DFT results

Within PBE+D3(BJ), a Sn substitutional on Sb in BiSbSeTe2 in R3m, rhombohedral (25% Sn) is found to have a length of lattice vector a of 4.235 Å, a unit cell dimension c of 29.45 Å, a mean dopant-site bond length (CN = 6) of 3.093 Å and an atomic volume change ΔΩ/Ω0 of -0.388 %. Within GFN1-xTB (tight binding), GeSi in Cmc2_1, orthorhombic is found to have an enthalpy of mixing ΔH_mix with respect to pure P63/mmc silicon and P63/mmc germanium of -49.60 meV per atom. Within DFT (PBEsol), CdO4Zn3 in Cm, monoclinic is found to have a V/N of 13 Å³ per atom. The (100) surface of TaNbP2 in Imm2 (9.9 Å film) was studied in PET-OMat-S+D3(BJ) (machine-learned potential), where its surface energy per unit area equals 3.4 J/m2.